Computed values

Q: What does r2SCAN ΔSCF on r2SCAN+rVV10 geometries give for a surface Mo atom (bonded to H and 10 Mo, and to Hf of the adsorbate; 0.1 Å above the adsorbate-free surface's top heavy atom) beside reacted HfCp2Me2 (split into C11H13Hf (on Mo) and CH3 (on Mo)) on clean Mo(110) (areal coverage of 0.89 per square nanometer) (remark: its lab check passed, but had no case like this; other products may be lower)?
A: The BE(Mo 3d5/2) relative to the Fermi edge with single-line experimental calibration is 227.82 eV, the Mo 3d5/2 relative binding energy (substrate line set to zero) is -0.08 eV, the initial-state part of BE(Mo 3d5/2) − BE(substrate Mo 3d5/2) is 0.04 eV and the final-state relaxation term in BE(Mo 3d5/2) − BE(substrate Mo 3d5/2) is -0.12 eV.